DFT results

Calculations on Ba2ZrPbO6 (space group P4/mmm) (-1% uniaxial strain along [001]) with DFT-PBEsol (remark: doubtful) yield a hole effective mass (harmonic mean over directions) of 0.599 mₑ.
Calculations on CdCoO2 (space group Cmmm, no. 65) with DFT-r2SCAN (remark: doubtful) yield a density of electronic states g(E) within roughly 0.4 eV on either side of the Fermi level of 0.624 states/eV per atom.
Calculations on ordered AlP0.5As0.5 (space group Pmn2_1, no. 31) (+0.8% biaxial strain in the (001) plane) with DFT-PBEsol yield a lowest zone-center optical phonon frequency (negative if imaginary) of 72.70 cm⁻¹, a relative permittivity εr (electronic contribution, averaged over directions) of 9.019 and a zero-frequency electronic refractive index (directional average) of 3.003.
With vdW-DF-C09, we obtain for NaLaTi2O6 (space group P4/mmm) a V/N of 11.6 Å³ per atom.
Calculations on Mn4Ni3Pd (space group Im-3m, no. 229) with DFT (LDA) yield an a-axis length of 5.716 Å, a calculated density of 8.929 g/cm3, an average distance from each atom to its closest neighbor of 2.475 Å, a distance from manganese to the closest atom in its first coordination shell of 2.475 Å and a largest Mn–ligand distance in the first coordination shell of 2.475 Å.
With DFT-r2SCAN, we obtain for ordered Ge1.5Si0.5C (space group P3m1, no. 156) (at 8 GPa) an a-axis length of 3.531 Å, a c lattice constant of 8.589 Å, a calculated density of 4.835 g/cm3, an average distance from each atom to its closest neighbor of 2.037 Å, a distance from silicon to the closest atom in its first coordination shell of 2.259 Å and a largest Si–ligand distance in the first coordination shell of 2.295 Å.
Calculations on BaSrFeBiO6 (space group F-43m, no. 216) with SevenNet-0 (machine-learned potential) (remark: not the ground state) yield a V/N of 14.4 Å³ per atom.
With revPBE, we obtain for Au3NbSe3S (space group R3m, no. 160) a calculated lowest direct bandgap of 1.113 eV.
Calculations on CaHgFe4O8 (space group R3m, no. 160) with DFT-PBEsol yield a density of electronic states g(E) within roughly 0.4 eV on either side of the Fermi level of 0.509 states/eV per atom, a degree of spin polarisation around EF of -22.55 % and a largest atomic spin magnetic moment of 3.470 μB.
Calculations on Y8CoIn3 (space group P6_3mc, no. 186) with DFT-PBE yield a ΔHf of -0.38 eV atom⁻¹.
Calculations on GaInAsSb (space group R3m) (+4.5% uniaxial strain along [0001]) with vdW-DF-cx yield a V/N of 30.1 Å³ per atom.
Calculations on HfNb3Si3Ge (space group Pm, no. 6) (-0.5% uniaxial strain along [010]) with DFT-PBE yield a largest Ge–ligand distance in the first coordination shell of 2.891 Å and an average strain perpendicular to the loading direction of 0.179 %.
With DFT-PBEsol, we obtain for MgSnN2 (space group R3m, no. 160) (remark: without LO-TO splitting) a highest optical phonon frequency at Γ of 663 cm⁻¹.
Calculations on SrRuO3 (space group I4/mcm) with DFT-HSE06 yield a largest atomic spin magnetic moment of 1.155 μB. Measurements on SrRuO3 (perovskite, Pnma) find an ordered moment of 1.4 μB (for Ru, neutron diffraction).
With DFT-PBE, we obtain for Fe4Pt (space group R-3m) (on the lattice of Fe4Co) a calculated band gap of 0.00 eV.
With DFT-PBE, we obtain for Sc2TaNbO8 (space group P2, no. 3) (+6.75% shear strain between [010] and [100]) an effective mass of electrons of 2.33 mₑ.
With DFT-PBEsol, we obtain for Y2ScInN4 (space group I4/mmm) (remark: doubtful: it includes the strain energy of another functional's geometry) a ΔHf of -1.35 eV atom⁻¹.
With DFT (LDA), we obtain for beta-Si3N4 (started as P63) a relative energy E_rel (reference: P63/m structure) of 0.00 meV/atom.
With DFT-PBE, we obtain for HfNb2CN2 (space group P-3m1, no. 164) a calculated density of 9.902 g/cm3, an average distance from each atom to its closest neighbor of 2.214 Å, an a-axis length of 3.179 Å, a c lattice constant of 7.746 Å and a mean distance d_avg of the 6 nearest atoms from the Hf site of 2.229 Å.
With r2SCAN+SOC, we obtain for GaAlN2 (space group P3m1) a calculated band gap of 3.39 eV.
With DFT-r2SCAN, we obtain for Cd5BeS3Se3 (space group P3m1, no. 156) a hole effective mass (harmonic mean over directions) of 0.403 mₑ, a Voigt–Reuss–Hill shear modulus of 16.68 GPa, a Young's modulus (Voigt–Reuss–Hill average) of 45.66 GPa, a c11 of 79.20 GPa and a c12 of 45.20 GPa.
Calculations on Pd3Fe (space group Pm-3m, no. 221) (on the lattice of Co3Fe) with SevenNet-0 (machine-learned potential) yield a longitudinal sound velocity vl (polycrystalline) of 6.152 km/s, a polycrystalline transverse sound velocity of 3.293 km/s and a Debye temperature derived from elastic moduli of 489.4 K.
With MACE-MPA-0 (machine-learned potential), we obtain for ZrSiN2 (space group P4/mmm) a bulk modulus B of 238 GPa.
With PET-OMAD-S (machine-learned potential), we obtain for GaB2N3 (space group Imm2, no. 44) (+0.8% biaxial strain in the (001) plane) an E_strain of 1.667 meV/atom and a direction-averaged in-plane stress σip (positive for tension) of 4.403 GPa.
With DFT-r2SCAN, we obtain for MoCo (space group Pm-3m) (remark: not the ground state) a calculated band gap of 0.00 eV.
With DFT-PBEsol, we obtain for PbLaScO4 (space group I4mm, no. 107) (+3% uniaxial strain along [001], other dimensions held) an average distance from each atom to its closest neighbor of 2.140 Å, a distance from lead to the closest atom in its first coordination shell of 2.149 Å and a largest Pb–ligand distance in the first coordination shell of 2.149 Å.
With DFT-r2SCAN, we obtain for Cs2Cd3As2Se (space group P6/mmm, no. 191) a calculated band gap of 0.00 eV.
With GW (G0W0 from PBE), we obtain for ordered AlP0.25As0.75 (space group Pmm2, no. 25) a calculated lowest direct bandgap of 2.047 eV.
With rev-vdW-DF2, we obtain for Sn3SO6 (space group Cmcm, no. 63) (remark: doubtful) a hole effective mass (harmonic mean over directions) of 5.551 mₑ.
With DFT-PBEsol, we obtain for Fe7CoNi6 (space group P4/mmm, no. 123) a net magnetic moment μ of 1.59 μB per atom.
Calculations on BaSrZr2O6 (space group Imm2, no. 44) (at 8 GPa) with DFT-r2SCAN yield a V/N of 13.8 Å³ per atom.
With PET-OMat-S (machine-learned potential), we obtain for WCrN (space group P4/nmm) a bulk modulus B of 309 GPa.